DFT results

oxygen-vacancy–hydrogen complex near the interface of an amorphous HfO$_{2}$ film on amorphous In$_{3}$GaZn$_{2}$O$_{8}$, 2.9 Å into the a-In$_{3}$GaZn$_{2}$O$_{8}$ from interface 1
functional: HISS
remark: one site in one model; shallow levels aren't counted; the passivant doesn't stay bonded at the defect; includes a wider rearrangement of the stack; its depth differs with its charge
q(E$_{F}$ = E$_{VBM}$), a-In$_{3}$GaZn$_{2}$O$_{8}$: 3 e
most stable charge state when E$_{F}$ lies at the CBM of a-In$_{3}$GaZn$_{2}$O$_{8}$: 1 e

magnesium substituting for indium together with added hydrogen near the amorphous Al$_{2}$O$_{3}$/amorphous In$_{3}$GaZn$_{2}$O$_{8}$ interface, 2.4 Å into the a-In$_{3}$GaZn$_{2}$O$_{8}$ from interface 1
functional: hybrid DFT (HSE06)
remark: one site in one model; shallow levels aren't counted
q(E$_{F}$ = E$_{VBM}$), a-In$_{3}$GaZn$_{2}$O$_{8}$: 2 e
most stable charge state when E$_{F}$ lies at the CBM of a-In$_{3}$GaZn$_{2}$O$_{8}$: 0.00 e